Calculations on SbI3 adsorbed on hydroxylated α-cristobalite SiO2(101) with 4.9 single Si–OH groups per nm² (associative (non-dissociative) adsorption at 0.61 nm⁻²) with RPBE-D3//r2SCAN+rVV10 (remark: the same calculation in r2SCAN+rVV10 missed its lab check) yield an adsorption energy (negative if bound) of -0.65 eV.
With optB88-vdW//rev-vdW-DF2, we obtain for BH2OH on Mo(321) (remark: the same calculation in rev-vdW-DF2 missed its lab check) an adsorption energy (negative if bound) of -1.96 eV and a formation energy (against BH3(g), H2O(g) and H2(g)) of -3.41 eV.
With HSE06-D3//r2SCAN+rVV10, we obtain for thiophene adsorbed on bare monoclinic HfO2(-111) (associative (non-dissociative) adsorption at 0.76 nm⁻²) (remark: not checked against measurements) an adsorption energy (negative if bound) of -1.18 eV.
Calculations on RuCp2 adsorbed on GaN(0001), with OH on three in four of the top Ga atoms and H2O on the rest (coverage 0.95 per nm², intact) with RPBE-D3//r2SCAN+rVV10 (remark: not checked against measurements; the slab has an unscreened polarization field; the surface is metastable, as it has a lower form) yield an adsorption energy (negative if bound) of -0.54 eV.
With r2SCAN+rVV10, we obtain for the S atom adsorbed on pristine Ge(100) in the p(2×2) buckled-dimer reconstruction (adsorbate density 0.78 nm^-2) (remark: this method missed its lab check) an adsorption energy (negative if bound) of -4.08 eV.
With RPA+rSE@PBEsol//r2SCAN+rVV10, we obtain for SiH4 adsorbed on bare hexagonal La2O3(0001) (coverage 0.83 per nm², intact) (remark: not checked against measurements) an adsorption energy (negative if bound) of -0.41 eV.
Calculations on BuSH adsorbed on bare Ru(0001) (associative (non-dissociative) adsorption at 0.99 nm⁻²) with vdW-DF2 (remark: the same calculation in r2SCAN+rVV10 missed its lab check; at best metastable, as a reacted form is lower in r2SCAN+rVV10) yield an adsorption energy (negative if bound) of -1.03 eV.
With r2SCAN+rVV10//rev-vdW-DF2, we obtain for SiBr4 surface species on a TaSi2(10-12) slab with silicon termination (remark: the same calculation in rev-vdW-DF2 missed its lab check) an adsorption energy (negative if bound) of -0.53 eV and a formation energy (against HBr(g), SiH4(g) and H2(g)) of -3.66 eV.
Calculations on BuSH adsorbed on bare anatase TiO2(101) (coverage 0.86 per nm², intact) with r2SCAN+rVV10 (remark: not checked against measurements) yield an adsorption energy (negative if bound) of -1.18 eV.
With r2SCAN+rVV10//rev-vdW-DF2, we obtain for adsorbed Al(C2H5)3 on Al-terminated RuAl(100) carrying 15.8 pre-adsorbed O per nm² (1.07 nm² surface supercell) (remark: the same calculation in rev-vdW-DF2 missed its lab check on clean surfaces; the surface itself rearranges; an adsorbed state may be short-lived; it may split as it lands; may include a further rebuilding of the surface) an adsorption energy (negative if bound) of -2.29 eV and a change in adsorption energy from the clean surface (positive if weaker) of -0.40 eV.
Calculations on AlMe3 adsorbed on bare α-Al2O3(1-102) (associative (non-dissociative) adsorption at 0.82 nm⁻²) with ωB97M-V//r2SCAN+rVV10 (remark: not checked against measurements; counts from the monomer, though the vapour can be largely dimers) yield an adsorption energy (negative if bound) of -2.65 eV.
With ωB97M-V//r2SCAN+rVV10, we obtain for H2O adsorbed on hydroxylated monoclinic ZrO2(-111), with 2.3 terminal OH, 2.3 bridging OH and 2.3 H2O per nm² (associative (non-dissociative) adsorption at 0.75 nm⁻²) (remark: not checked against measurements) an adsorption energy (negative if bound) of -1.02 eV.
Calculations on N2 adsorbed on Si-terminated TiSi(210) (axes b < c < a) with RPBE//rev-vdW-DF2 (remark: the same calculation in rev-vdW-DF2 missed its lab check) yield an adsorption energy (negative if bound) of -0.29 eV and a formation energy (against NH3(g) and H2(g)) of 1.32 eV.
Calculations on SiCl4/Ti(0001), clean surface (associative (non-dissociative) adsorption at 0.84 nm⁻²) with r2SCAN+rVV10 (remark: this method missed its lab check; the slab's magnetism is unchecked; the slab's magnetism is probably much exaggerated; at best metastable, as a reacted form is lower in r2SCAN+rVV10) yield an adsorption energy (negative if bound) of -0.50 eV.
With RPBE-D3//r2SCAN+rVV10, we obtain for SiH2(NHtBu)2 adsorbed on hydroxylated bixbyite Y2O3(111), with 3.1 bridging OH per nm² (coverage 0.52 per nm², intact) (remark: not checked against measurements) an adsorption energy (negative if bound) of -1.72 eV.
Calculations on HF adsorbed on hydroxylated bixbyite In2O3(111), with 3.4 bridging OH per nm² (coverage 0.56 per nm², intact) with RPA+rSE@PBEsol//r2SCAN+rVV10 (remark: not checked against measurements; at best metastable, as a reacted form is lower in r2SCAN+rVV10) yield an adsorption energy (negative if bound) of -0.92 eV.